{"compound": "Nd₆WO₁₂", "space_group": "R3̄", "method": "r²SCAN shifted to the HSE06 gap", "remark": "4f levels left out", "threshold energy for direct absorption of 1 per micrometer [eV]": 4.47, "calculated absorption threshold measured from the band-gap energy [eV]": 0.06, "threshold energy for direct absorption of 10 per micrometer [eV]": 4.95, "α_dir(589 nm) [per μm]": 0.00, "limiting efficiency of a 0.5-micrometre-thick solar cell based on the direct absorption spectrum [%]": 0.0}
{"compound": "cryolite-type Na₃ScCl₆", "method": "r²SCAN shifted to the HSE06 gap", "threshold energy for direct absorption of 1 per micrometer [eV]": 5.68, "calculated absorption threshold measured from the band-gap energy [eV]": 0.05, "threshold energy for direct absorption of 10 per micrometer [eV]": 5.76, "α_dir(589 nm) [per μm]": 0.00, "limiting efficiency of a 0.5-micrometre-thick solar cell based on the direct absorption spectrum [%]": 0.0}
{"compound": "Y2GeO5", "space_group": "C2/c", "method": "r²SCAN shifted to the HSE06 gap", "threshold energy for direct absorption of 1 per micrometer [eV]": 6.13, "calculated absorption threshold measured from the band-gap energy [eV]": 0.27, "threshold energy for direct absorption of 10 per micrometer [eV]": 6.86, "α_dir(589 nm) [per μm]": 0.00, "limiting efficiency of a 0.5-micrometre-thick solar cell based on the direct absorption spectrum [%]": 0.0}
{"compound": "UH₂I₂Cl₂", "space_group": "C2/m", "method": "r²SCAN+rVV10 shifted to the HSE06 gap", "threshold energy for direct absorption of 1 per micrometer [eV]": 3.23, "calculated absorption threshold measured from the band-gap energy [eV]": 0.23, "threshold energy for direct absorption of 10 per micrometer [eV]": 3.70, "α_dir(589 nm) [per μm]": 0.00, "limiting efficiency of a 0.5-micrometre-thick solar cell based on the direct absorption spectrum [%]": 2.2}